Simulation summary

- wurtzite GaN [P63mc], Fe on Ga's site next to S on N's site, charge 0, spin 2, about Cs symmetry, nucleus: Ga with 4 N at 1.91 to 1.97 Å, 3.15 Å from the atom with the most spin, mean of 2 alike: r2SCAN on HSE06 geometries (remark: the isotropic part lacks core polarization; in a test radical the isotropic part was over 25% off the all-electron value) A_iso(⁶⁹Ga) 17.3 MHz, axial hyperfine coupling constant b of ⁶⁹Ga (with A∥ = a + 2b) 0.96 MHz
- β-gallium oxide, Be substituting for Ga complexed with Al substituting for Ga, charge +1, spin 1, on the Ga site with 4 O at a mean 1.84 Å and the Ga site with 6 O at a mean 2.00 Å, about C1 symmetry, nucleus: Ga with 6 O at 1.92 to 2.16 Å, 2.16 Å from the atom with the most spin: r2SCAN on HSE06 geometries (remark: the isotropic part lacks core polarization; in a test radical the isotropic part was over 25% off the all-electron value) A_iso(⁶⁹Ga) -20.4 MHz, axial hyperfine coupling constant b of ⁶⁹Ga (with A∥ = a + 2b) -0.53 MHz
- zincblende gallium arsenide [F-43m], Ga-on-As antisite defect complexed with B substituting for Ga, charge +1, spin 1/2, about Cs symmetry, nucleus: Ga with 4 As at 2.45 to 2.48 Å, 6.08 Å from the atom with the most spin, mean of 2 alike: r2SCAN on HSE06 geometries (remark: probably depends on the cell's size; the isotropic part lacks core polarization; in a test radical the isotropic part was over 25% off the all-electron value) A_iso(⁶⁹Ga) 18.4 MHz, axial hyperfine coupling constant b of ⁶⁹Ga (with A∥ = a + 2b) 5.00 MHz
- InGaZnO4 (IGZO) [P2/m], O vacancy defect complexed with a Zn-on-Ga antisite defect, Ga and Zn ordered in rows, charge 0, spin 1/2, on the O site with 2 Ga and 2 Zn at a mean 1.99 Å, about Cs symmetry, nucleus: Ga with 5 O at 1.86 to 2.17 Å, 3.35 Å from the atom with the most spin, mean of 2 alike: hybrid DFT (HSE06) (remark: this charge is never the stable one; the isotropic part lacks core polarization) A_iso(⁶⁹Ga) 30.0 MHz, axial hyperfine coupling constant b of ⁶⁹Ga (with A∥ = a + 2b) 0.82 MHz
- zincblende gallium phosphide [F-43m], Si substituting for Ga complexed with O substituting for P, charge -1, spin 1/2, about C1 symmetry, nucleus: Ga with 3 P at 2.42 to 2.57 Å and 1 Ga at 2.81 Å, 2.81 Å from the atom with the most spin: hybrid DFT (HSE06) (remark: this charge is never the stable one; the isotropic part lacks core polarization) A_iso(⁶⁹Ga) 2174 MHz, axial hyperfine coupling constant b of ⁶⁹Ga (with A∥ = a + 2b) 19.0 MHz
- zincblende indium phosphide, Ga substituting for P, charge +3, spin 1/2, about Cs symmetry, nucleus: Ga with 1 P at 2.67 Å and 3 In at 2.78 to 3.02 Å, part of the defect and with the most spin: DD-PBE0 on HSE06 geometries (remark: this charge is never the stable one; the isotropic part lacks core polarization) A_iso(⁶⁹Ga) -211 MHz, axial hyperfine coupling constant b of ⁶⁹Ga (with A∥ = a + 2b) 79.3 MHz
- 4H-silicon carbide, Ga substituting for Si complexed with B substituting for C, 4H polytype, charge -1, spin 1/2, on the hexagonal site of Si and the quasi-cubic site of C, about Cs symmetry, nucleus: Ga with 3 C at 1.98 Å and 1 B at 2.12 Å, part of the defect, 2.12 Å from the atom with the most spin: DD-PBE0 on HSE06 geometries (remark: the isotropic part lacks core polarization) A_iso(⁶⁹Ga) 69.9 MHz, axial hyperfine coupling constant b of ⁶⁹Ga (with A∥ = a + 2b) 75.3 MHz